crystal, symmetry, case, method, remark, result
monoclinic O₂Zr, "P2₁/c, #14", "substitutional Nb on the Zr site neighboring substitutional Y on the Zr site (NbZr–YZr), in its lowest form at each charge", HSE06 hybrid DFT, not checked against measurements, lowest principal elastic dipole moment at charge 0 (positive sign: defect expands the lattice) 0.6 eV; intermediate eigenvalue of the elastic dipole tensor in charge state 0 (positive for lattice expansion) 3.1 eV; maximum eigenvalue of the elastic dipole tensor Pij for q = 0 (positive = expansive) 5.4 eV
wurtzite GaN, "P6₃mc, #186", "substitutional As on the N site neighboring substitutional Ca on the Ga site (AsN–CaGa), in its lowest form at each charge", r2SCAN meta-GGA, not checked against measurements, "P_min (q = +2, EF at VBM), lowest principal value of the elastic dipole tensor Pij (P > 0 for expansion) 21.4 eV; middle principal elastic dipole moment at charge +2, Fermi level at VBM (sign convention: positive expands the crystal) 29.9 eV; highest principal component of the elastic dipole tensor, P_max (charge state +2, Fermi level at the valence band maximum, positive for expansion of the host) 41.8 eV"
alpha-Al₂O₃, -, "substitutional Zn on the Al site neighboring substitutional Zr on the Al site (ZnAl–ZrAl), in its lowest form at each charge", HSEsol, the supercell may bias an open shell's anisotropy; not checked against measurements, "P_min (q = +1, EF at VBM), lowest principal value of the elastic dipole tensor Pij (P > 0 for expansion) 23.2 eV; middle principal elastic dipole moment at charge +1, Fermi level at VBM (sign convention: positive expands the crystal) 25.5 eV; highest principal component of the elastic dipole tensor, P_max (charge state +1, Fermi level at the valence band maximum, positive for expansion of the host) 27.6 eV"
baddeleyite-type HfO₂, -, "substitutional In on the Hf site neighboring H at an interstitial site (In_Hf–Hᵢ), in its lowest form at each charge", HSE06 hybrid DFT, not checked against measurements, lowest principal elastic dipole moment at charge 0 (positive sign: defect expands the lattice) 2.5 eV; intermediate eigenvalue of the elastic dipole tensor in charge state 0 (positive for lattice expansion) 5.6 eV; maximum eigenvalue of the elastic dipole tensor Pij for q = 0 (positive = expansive) 8.6 eV
diamond cubic Si, Fd-3m, "Se on Si's site next to Sn on Si's site, in its lowest form at each charge", r2SCAN meta-GGA, -, "P_min (q = +2, EF at VBM), lowest principal value of the elastic dipole tensor Pij (P > 0 for expansion) 9.6 eV; middle principal elastic dipole moment at charge +2, Fermi level at VBM (sign convention: positive expands the crystal) 10.8 eV; highest principal component of the elastic dipole tensor, P_max (charge state +2, Fermi level at the valence band maximum, positive for expansion of the host) 10.8 eV"